{"compound": "Sc2Ge2O5", "space_group": "P-3m1", "method": "rev-vdW-DF2", "median optical excitation energy [eV]": 4.857}
{"compound": "Pd₈Si₂Bi", "space_group": "C2/m", "method": "optB88-vdW", "electronic DOS in a window of about ±0.4 eV centered on the Fermi energy [states/eV per atom]": 0.399}
{"compound": "Cu₃Sn", "space_group": "P6₃/mmc", "system": "+2.4% biaxial strain in the (11-20) plane", "method": "r²SCAN", "RI at 193 nm": 1.199, "k at 193 nm": 2.066}
{"compound": "Rh₃Cu₂Ag₂", "space_group": "Amm2", "method": "r2SCAN+D3(BJ)-ATM", "remark": "doubtful: it includes the strain energy of another functional's geometry", "relative energy vs. Cmcm ordering [meV per atom]": -15.40}
{"compound": "Ti₄InN₂S", "space_group": "P6̄m2", "system": "-1.2% biaxial strain in the (11-20) plane", "method": "r²SCAN", "mean atomic volume [Å3/atom]": 13.0}
{"compound": "K2TeBr4I2", "space_group": "C2/m", "method": "HSE06", "calculated band-gap energy [eV]": 2.58}
{"compound": "InGa₂Al₃N₆", "space_group": "P3m1", "system": "-2.25% biaxial strain in the (0001) plane", "method": "PBEsol", "remark": "without LO-TO splitting", "highest Γ-point phonon frequency [cm⁻¹]": 849}
{"compound": "Hf₂Mn₃Ir", "space_group": "R3̄m", "system": "spins up-up-down", "method": "LDA", "net magnetization [μ_B/atom]": 0.14}